Computed values

- aluminum nitride, Ti–S defect pair ($\mathrm{Ti_{Al}}$–$\mathrm{S_{N}}$), charge +1, spin 1/2, about Cs symmetry, nucleus: N with 3 Al at 1.86 to 1.88 Å and 1 Ti at 1.99 Å, 1.99 Å from the atom with the most spin, mean of 2 alike: PBEsol on HSE06 geometries isotropic ¹⁴N hyperfine coupling a -2.22 MHz, axial ¹⁴N hyperfine coupling b (A∥ = a + 2b) 1.50 MHz, quadrupole coupling eQVzz/h of ¹⁴N -0.60 MHz, net spin on the atom (in its Voronoi cell) 0.031 electrons